Task: estimate the r²SCAN result for CsCl-type NiAl(110) with an ordered adlayer of one O atom per primitive surface cell (1×1 lateral periodicity) (remark: not checked against measurements; the layer's order was imposed; the layer has no moiré or disorder to scatter from).
Answer: interband reflection fraction for electrons 0.08

Task: estimate the transition-state theory on rev-vdW-DF2//r²SCAN+rVV10 result for the reaction Ru(EtCp)(dmpd) → C14H19Ru* + H* (by C-H scission; Ru(EtCp)(dmpd) = (2,4-dimethylpentadienyl)(ethylcyclopentadienyl)ruthenium) at a full inhibitor layer of (dimethylamino)trimethylsilane (bound by SiMe3(NMe2) → SiC5H14N* + ½ H2; 1.9 per nm²), less one molecule per cell, on Ru(0001) (clean surface) (1.57 nm² slab cell, gas phase at 10 Pa) (remark: not checked against measurements; an unconfirmed saddle; with estimated vibrations).
Answer: log10 k_r (reverse reaction, k_r in s⁻¹) at 250 °C 5.5 and log10 of the reaction probability at 250 °C 0.0

Task: estimate the optB86b-vdW on r²SCAN geometries result for Pt migration by the vacancy mechanism in HfN [Fm-3m] (on Hf's site, paired with a vacancy of Hf) (remark: not checked against measurements; activation energies built on it missed their lab check).
Answer: migration barrier in all three dimensions 3.53 eV and maximum saddle-point energy of the dopant-moving jumps, with the lowest dopant–vacancy pair as zero 3.53 eV

Task: estimate the r²SCAN+rVV10//rev-vdW-DF2 result for the reaction SiBr3* → SiBr2* + Br* on Si-terminated C54-TiSi2(111) (remark: the same calculation in rev-vdW-DF2 missed its lab check).
Answer: energy barrier for the surface reaction from the adsorbed initial state 0.13 eV

Q: What does scalar-relativistic r²SCAN give for the N–Ir pair (neutral atoms, isolated) (lowest state identified, atoms colliding head-on, vs. initial relative kinetic energy) (remark: not checked against measurements)?
A: The closest-approach distance at 300 eV is 0.666 Å, the closest-approach distance at 1000 eV is 0.4667 Å and the closest-approach distance at 3000 eV is 0.3146 Å.

Task: estimate the GGA-PBEsol result for a S–vacancy defect pair (S_O–V_O) in α-quartz SiO₂ [P3₂21] (minimum-energy geometry along the jump path) (remark: a rival form or path lies close; not checked against measurements).
Answer: relaxation volume in charge state 0 7.9 Å^3

Task: estimate the scalar-relativistic PBE0 result for an isolated Cr⁰–Cr⁰ atom pair (lowest state identified, atoms colliding head-on, vs. initial relative kinetic energy) (remark: not checked against measurements).
Answer: closest-approach distance at 1 eV 1.624 Å, closest-approach distance at 3 eV 1.438 Å, closest-approach distance at 10 eV 1.248 Å, closest-approach distance at 30 eV 1.077 Å, closest-approach distance at 100 eV 0.871 Å and closest-approach distance at 300 eV 0.686 Å

Task: estimate the r²SCAN result for a Zn atom (bonded to 4 O; 3.39 Å from the defect) at an O vacancy (charge 0; the missing O was bonded to 3 In and 1 Zn; nearest metals In at 2.0 Å, In at 2.4 Å, Zn at 2.6 Å, In at 2.8 Å and Zn at 3.4 Å) in amorphous indium-zinc oxide (1:1 In:Zn) (remark: such values missed their lab check; a learned potential made the glass).
Answer: C_Q(⁶⁷Zn) 49.7 MHz and quadrupole asymmetry parameter η 0.66

Task: estimate the rev-vdW-DF2//r²SCAN+rVV10 result for hexafluoroacetylacetone (enol) adsorbed on fluorinated α-Al2O3(0001), with 15.3 bridging F per nm² (adsorbed without dissociation, 0.73/nm²) (remark: not checked against measurements).
Answer: energy of adsorption, negative when adsorption is favorable -0.42 eV

Q: What does transition-state theory on r²SCAN-D4//PBE0-D3(BJ) give for the gas-phase reaction Cd(OiPr)2 → Cd(OH)(OiPr) + propene (remark: not checked against measurements)?
A: The log10 of the high-pressure-limit rate constant in s⁻¹ at 200 °C is -11.2, the log10 of the high-pressure-limit rate constant in s⁻¹ at 300 °C is -6.8 and the log10 of the high-pressure-limit rate constant in s⁻¹ at 400 °C is -3.6.

Q: What does PBEsol ΔSCF on r²SCAN+rVV10 geometries give for an N atom (in C6H18HfN3; bonded to 2 C and Hf, and to In of the surface) of the adsorbed product of the step Hf(NMe2)4 → Hf(NMe2)3* + NMe2* on bare InP(110) surface (areal coverage of 0.68 per square nanometer) (remark: its lab check passed, but had no case like this; the product may have lower forms)?
A: The binding energy E_b of the nitrogen 1s level with respect to the vacuum level of the surface without adsorbates (calibrated to one measured line) is 403.72 eV.

Task: estimate the RPBE result for GaP [F-43m] (tensile loading in the [110] direction, uniaxial stress state).
Answer: σ_true at 30% tensile strain 14.2 GPa and σ_true at 32.5% tensile strain 14.0 GPa

Task: estimate the r²SCAN result for the Σ83 (735)[11-2] symmetric tilt grain boundary in bcc W (remark: not checked against measurements).
Answer: work of separation, W_sep 5.01 J/m²

Task: estimate the scalar-relativistic LDA result for an isolated pair of neutral N and Ti atoms (lowest electronic state found, classical scattering by the repulsive part of the potential, by centre-of-mass energy) (remark: not checked against measurements).
Answer: momentum-transfer cross section at 100 eV 1.90 Å², momentum-transfer cross section at 300 eV 1.14 Å², momentum-transfer cross section at 1000 eV 0.523 Å² and momentum-transfer cross section at 3000 eV 0.210 Å²

Task: estimate the rev-vdW-DF2 result for the reaction Ta(N(CH3)2)5(NH2)* → Ta(N(CH3)2)4(NH2)* + N(CH3)2* on N-terminated ε-TaN(10-11) (remark: this method puts whole depositions too far uphill).
Answer: energy of reaction with all species adsorbed separately -2.50 eV

Task: estimate the rev-vdW-DF2 on r²SCAN+rVV10 geometries result for the reaction Si-O + H2O → Si-OH + H-O of one molecule with one Si-O bond in amorphous phase of La₂Si₂O₇ (at one 1.62 Å bond selected for low product energy, attacked Si coordinated by 4 O, leaving O by 1 Si and 2 La, its other bonds at 100° and 145° to the breaking bond) (remark: not checked against measurements; a learned potential made the glass; other bonds change too; the search is unsure in glasses with a metal).
Answer: energy of the pre-reaction complex relative to the gas-phase molecule and the bare glass -0.45 eV

Task: estimate the r²SCAN with semicore states result for a Zn atom (bonded to 4 O at 1.92 to 2.03 Å) in amorphous In-Zn oxide (In:Zn = 1:3) (defect-free, quenched sample 4) (remark: such values missed their lab check; a learned potential made the glass).
Answer: C_Q(⁶⁷Zn) -15.4 MHz

Task: estimate the ωB97M-V//r²SCAN+rVV10 result for thiophene adsorbed on Si(100)-(2×1), with one Cl on each dimer atom (adsorbed without dissociation, 0.85/nm²) (remark: not checked against measurements).
Answer: energy of adsorption, negative when adsorption is favorable -0.30 eV

Q: What does r²SCAN give for an In atom (neighbours O at 2.06, 2.09, 2.29 and 2.30 Å; H at 1.79 Å; nearest metal Zn at 3.14 Å; 1.79 Å from the defect) at an O vacancy holding one H (charge 0; as H on metal; the missing O was bonded to 4 In; nearest metals In at 2.1 Å, In at 2.1 Å, In at 2.6 Å, In at 2.6 Å and In at 2.9 Å) in amorphous indium gallium zinc oxide with an atomic ratio of In:Ga:Zn = 3:1:1 (remark: a learned potential made the glass; it may ionize in a larger cell; this form is never the stable one in HSE06)?
A: The s-channel spin population in the atom's projector augmented-wave sphere is 0.014 electrons, the l = 1 projected spin population in the atom's PAW augmentation sphere is 0.015 electrons and the spin-up minus spin-down d occupation in the atom's PAW sphere is 0.002 electrons.

Q: What does HSE06 (partly with r²SCAN force constants) + T-matrix and Boltzmann transport give for a substitutional Au dopant (Au_C) in diamond (C) (neutral defect with 3 unpaired electrons) (remark: the same calculation in r2SCAN missed its lab check; leaves out scattering by the defect's spin or reorientation; from a small supercell, whose images affect the defect strongly)?
A: The κ_ph (T = 300 K, n_def = 1 × 10¹⁷ cm⁻³) is 2580 W/(m·K), the phonon thermal conductivity at 300 K and a defect density of 1 × 10¹⁸ cm⁻³ is 2400 W/(m·K), the lattice thermal conductivity κ_l (300 K, 1e19 defects/cm³) is 1610 W/(m·K) and the lattice contribution to the thermal conductivity at 300 K with 1 × 10²⁰ defects per cm³ is 493 W/(m·K).

Q: What does r²SCAN give for a Co interstitial defect (Coᵢ) in Zr [P6₃/mmc] (remark: not checked against measurements)?
A: The E_sol(Co) vs. bulk Co is 0.93 eV.

Q: What does HSE06 on r²SCAN+rVV10 geometries give for Ba-doped polar orthorhombic HfO₂ (Pca2₁) with Ba on 3.12% of cation sites and charge-compensating vacancies on 1.56% of O sites ((111) epitaxial film, 0% biaxial strain, alloy modeled by one Hf₃₁BaO₆₃ SQS, polarization reversal of 32 formula units along the lowest path found without constraints) (remark: not checked against measurements)?
A: The energy barrier to polarisation reversal, ΔE_b is 48.1 meV per formula unit.

Task: estimate the HSE06 ΔSCF on r²SCAN geometries result for a Ga atom (neighbours O at 1.89, 1.91, 2.02, 2.03, 2.10 and 2.23 Å; nearest metal Ga at 2.99 Å; 2.65 Å from the defect) at interstitial H (charge +1; as a hydroxyl; nearest metals Ga at 2.5 Å, Ga at 2.6 Å, Ga at 2.6 Å, In at 2.8 Å and In at 2.9 Å) in amorphous indium-gallium oxide (2:1 In:Ga) (remark: not checked against measurements; a learned potential made the glass; without the cell's charged background, about 0.2 eV higher per unit of positive charge).
Answer: Ga 2p binding energy relative to the average for gallium in the defect-free film 0.28 eV

Task: estimate the GGA-PBEsol result for diffusion of the Si self-interstitial along the Σ5 (310)[001] symmetric tilt grain boundary in fluorite NiSi2 (remark: not checked against measurements; the defect's lowest form includes an antisite, and might come apart; a path might leave an antisite behind).
Answer: migration energy barrier in the [1-30] direction 1.28 eV, migration barrier along the easiest direction, referenced to bulk -0.03 eV and migration barrier in the easiest direction minus the bulk's, plus the segregation energy -3.10 eV